Calculated properties

* reaction Ru(Me-amd)2(CO)2* → Ru(Me-amd)2(CO)* + CO* on Ru(0001) precovered with 5.0 CH3 per nm², 1.59 nm² cell, Me-amd: N,N'-dimethylacetamidinate: harmonic transition-state theory on rev-vdW-DF2 (remark: this method missed its lab check on clean surfaces' barriers; any barrier to entering the layer is left out; may be too fast, as any rise to the separated fragments isn't counted) common logarithm of the reaction probability per surface collision from the gas phase at 300 °C, layer blocking not included 0.0
* the reaction Al(CH3CH(CH2)CH3)3* → Al(CH3CH(CH2)CH3)2* + CH3CH(CH2)CH3* on Al-terminated θ-CuAl2(001) precovered with 5.5 I per nm², 1.83 nm² cell: harmonic transition-state theory on r²SCAN+rVV10//rev-vdW-DF2 (remark: the same calculation in rev-vdW-DF2 missed its lab check on clean surfaces' barriers; the surface itself rearranges; the layer rearranges into a higher form than its reference, and a lower one may exist; the search may have missed a lower arrangement of the layer; only an estimate, as no saddle converged; may be too fast, as any rise to the separated fragments isn't counted) common logarithm of the reaction probability per surface collision from the gas phase at 300 °C, layer blocking not included -8.9
* the reaction Ir(CH2CHCH2)(CO)3* → Ir(CH2CHCH)(CO)3* + H* on Ir(211) precovered with 5.5 H per nm², 1.82 nm² cell: harmonic transition-state theory on rev-vdW-DF2 (remark: this method missed its lab check on clean surfaces' barriers; may be too fast, as any rise to the separated fragments isn't counted) common logarithm of the reaction probability per surface collision from the gas phase at 300 °C, layer blocking not included 0.0
* dissociation of adsorbed MoO₂Cl₂ into adsorbed MoO₂Cl and Cl on CO-precovered Mo(321) (7.2 CO per nm²), simulation cell of 1.11 nm² in the surface plane: harmonic transition-state theory on RPBE//rev-vdW-DF2 (remark: the barrier may be too high, as the path starts above the reactants' lowest state; the surface itself rearranges; the layer rearranges into a higher form than its reference, and a lower one may exist; may be too fast, as any rise to the separated fragments isn't counted) common logarithm of the reaction probability per surface collision from the gas phase at 300 °C, layer blocking not included 0.0
* reaction Ti(CH3)2Cp2* → Ti(CH3)Cp2* + CH3* on Si-terminated C54-TiSi2(111) precovered with 5.5 I per nm², simulation cell of 1.82 nm² in the surface plane: harmonic transition-state theory on RPBE//rev-vdW-DF2 (remark: any barrier to entering the layer is left out; no saddle, and the path may rise further; may be too fast, as any rise to the separated fragments isn't counted) common logarithm of the reaction probability per surface collision from the gas phase at 300 °C, layer blocking not included -15.7
* bond cleavage in HCOOH* to yield COOH* and H* on Rh(211) with an acetylacetonate adlayer of 1.7 ligands nm⁻², 1.78 nm² cell, acac: acetylacetonate: harmonic transition-state theory on RPBE//rev-vdW-DF2 (remark: any barrier to entering the layer is left out; no saddle, as the path falls straight to the products) common logarithm of the reaction probability per surface collision from the gas phase at 300 °C, layer blocking not included -4.2
* reaction Ni(iPr-amd)2* → Ni(CH₃CH(CH₂)NC(CH₃)NCH(CH₃)CH₃)(iPr-amd)* + H* on Al/Ni-terminated NiAl(110) precovered with 3.0 C₂H₅ per nm², 1.64 nm² cell, iPr-amd: N,N'-diisopropylacetamidinate: harmonic transition-state theory on RPBE//rev-vdW-DF2 (remark: the surface itself rearranges; any barrier to entering the layer is left out; may be too fast, as any rise to the separated fragments isn't counted) common logarithm of the reaction probability per surface collision from the gas phase at 300 °C, layer blocking not included -47.2
* reaction Ni(dmap)2* → Ni(dmap)* + dmap* on Ni/Si-terminated NiSi(111) precovered with 3.9 CH3 per nm², 1.54 nm² cell, dmap: 1-dimethylamino-2-propoxide: harmonic transition-state theory on RPBE//rev-vdW-DF2 (remark: the barrier may be far too high, as the path may not begin at the reactant's lowest pose; the saddle has no imaginary mode on a rigid slab; the layer rearranges into a higher form than its reference, and a lower one may exist; DFT didn't follow the whole path; may be too fast, as any rise to the separated fragments isn't counted) common logarithm of the reaction probability per surface collision from the gas phase at 300 °C, layer blocking not included -25.0
* reaction Co(CO)₃(NO)* → Co(CO)₃* + NO* on the Al/Co termination of CoAl(110) precovered by CH₃CH(CH₂)CH₃ at 2.2 per nm², simulation cell of 0.91 nm² in the surface plane: harmonic transition-state theory on optB88-vdW//rev-vdW-DF2 (remark: the same calculation in rev-vdW-DF2 missed its lab check on clean surfaces' barriers; the layer rearranges into a higher form than its reference, and a lower one may exist; the barrier may be far too high, as the top wasn't joined to the reactant; no saddle, as the path falls straight to the products; may be too fast, as any rise to the separated fragments isn't counted) common logarithm of the reaction probability per surface collision from the gas phase at 300 °C, layer blocking not included 0.0
* the reaction RuO4* → RuO3* + O* on Ru/Si-terminated CsCl-type RuSi(110) precovered with 7.2 CH3 per nm², 0.97 nm² cell: harmonic transition-state theory on RPBE//rev-vdW-DF2 (remark: the surface itself rearranges; no saddle, and the path may rise further; may be too fast, as any rise to the separated fragments isn't counted) common logarithm of the reaction probability per surface collision from the gas phase at 300 °C, layer blocking not included 0.0
* SiH₂I₂* dissociation to SiH₂I* + I* on the (101̄2) face of Si-terminated TaSi₂ carrying 3.9 N(CH₃)₂ per nm², simulation cell of 1.53 nm² in the surface plane: harmonic transition-state theory on rev-vdW-DF2 (remark: this method missed its lab check on clean surfaces' barriers; the layer rearranges into a higher form than its reference, and a lower one may exist; any barrier to entering the layer is left out; only an estimate, as no saddle converged) common logarithm of the reaction probability per surface collision from the gas phase at 300 °C, layer blocking not included -8.5
* SiH₃SiHSiH₃–H bond-breaking step Si₃H₈* → SiH₃SiHSiH₃* + H* on Si-terminated t-WSi₂(112) with 9.6 CO nm⁻² preadsorbed, simulation cell of 1.24 nm² in the surface plane: harmonic transition-state theory on rev-vdW-DF2 (remark: this method missed its lab check on clean surfaces' barriers; the layer has a lower arrangement that the search missed; the surface itself rearranges; counts from the reactant's rearranged layer; the top may be too high, as its layer is in a higher form than the reactant's; the search may have missed a lower arrangement of the layer; may include a further rebuilding of the surface; the layer is metastable) common logarithm of the reaction probability per surface collision from the gas phase at 300 °C, layer blocking not included -20.6